Computed values

compound & system & functional & remark & result \\
\hline
low-density a-InGaZnO₄ model with ρ = 5.53 g·cm⁻³ & In atom (bonded to 5 O; 3.81 Å from the defect) at interstitial H (charge -1; as H on metal; nearest metals In at 2.0 Å, In at 2.0 Å, Zn at 2.4 Å, Zn at 2.9 Å and In at 3.1 Å) & r2SCAN & such values missed their lab check, which had only other elements; a learned potential made the glass; usually not the lowest form at this charge & quadrupole coupling C_Q of ¹¹⁵In 194 MHz; field-gradient asymmetry η 0.83 \\
non-crystalline In₂O₃ & In atom (bonded to 6 O at 2.11 to 2.25 Å) (the lower in coupling of 2 such), defect-free, quenched sample 4 & r2SCAN & such values missed their lab check, which had only other elements; a learned potential made the glass & quadrupole coupling C_Q of ¹¹⁵In 118 MHz; field-gradient asymmetry η 0.59 \\
amorphous In-Ga-Zn-O (In:Ga:Zn = 3:1:1) & In atom (bonded to 6 O; 2.65 Å from the defect) at interstitial H (charge +1; as a hydroxyl; nearest metals Zn at 2.5 Å, In at 2.7 Å, Zn at 2.7 Å, In at 2.8 Å and Zn at 2.8 Å) & r2SCAN & such values missed their lab check, which had only other elements; a learned potential made the glass & quadrupole coupling C_Q of ¹¹⁵In 142 MHz; field-gradient asymmetry η 0.80 \\
amorphous In-Ga-Zn-O (In:Ga:Zn = 5:1:3) & In atom (bonded to 5 O; 3.90 Å from the defect) at interstitial H (charge +1; as a hydroxyl; nearest metals Zn at 2.4 Å, In at 2.7 Å, In at 2.9 Å, In at 2.9 Å and In at 2.9 Å) & LAK on r²SCAN geometries & such values missed their lab check, which had only other elements; a learned potential made the glass; includes a lasting rearrangement of the glass & quadrupole coupling C_Q of ¹¹⁵In -301 MHz \\
amorphous In-Ga-Zn-O (In:Ga:Zn = 2:2:1) & In atom (bonded to 6 O at 2.09 to 2.40 Å), defect-free, quenched sample 4 & LAK on r²SCAN geometries & such values missed their lab check, which had only other elements; a learned potential made the glass & quadrupole coupling C_Q of ¹¹⁵In 346 MHz \\
amorphous In-Ga-Zn oxide (In:Ga:Zn = 4:1:1) & In atom (bonded to 6 O at 2.11 to 2.32 Å), defect-free, quenched sample 4 & r2SCAN & such values missed their lab check, which had only other elements; a learned potential made the glass & quadrupole coupling C_Q of ¹¹⁵In -216 MHz; field-gradient asymmetry η 0.59 \\
indium gallium oxide (amorphous, 3 In per 1 Ga) & In atom (neighbours O at 2.04, 2.13, 2.13, 2.16 and 2.20 Å; nearest metal Ga at 3.20 Å; 3.71 Å from the defect) at interstitial H (charge +1; as a hydroxyl; nearest metals In at 2.6 Å, In at 2.7 Å, In at 2.8 Å, Ga at 2.9 Å and In at 3.5 Å) & r2SCAN & such values missed their lab check, which had only other elements; a learned potential made the glass & quadrupole coupling C_Q of ¹¹⁵In 55 MHz; field-gradient asymmetry η 0.70 \\
amorphous In-Ga-Zn-O (In:Ga:Zn = 2:1:1) & In atom (bonded to 5 O and 1 H; to 6 O without the defect; 2.14 Å from the defect) at an O vacancy holding one H (charge -1; as H on metal; the missing O was bonded to 1 In, 1 Ga and 1 Zn; nearest metals Zn at 1.9 Å, In at 2.2 Å, Ga at 2.4 Å, Ga at 3.0 Å and Ga at 3.4 Å) & LAK on r²SCAN geometries & such values missed their lab check, which had only other elements; a learned potential made the glass; metals trap two of the electrons, and in HSE06 such forms are almost never as stable as charge +1; includes a lasting rearrangement of the glass & quadrupole coupling C_Q of ¹¹⁵In -249 MHz \\